cuprite cuprous oxide, N interstitial
functional: r2SCAN meta-GGA
remark: this charge state isn't settled
minimum N–Cu interatomic distance in charge state +1: 1.92 Å
minimum N–Cu interatomic distance in charge state 0: 1.86 Å
minimum N–Cu interatomic distance in charge state -1: 1.86 Å
minimum N–Cu interatomic distance in charge state -2: 1.84 Å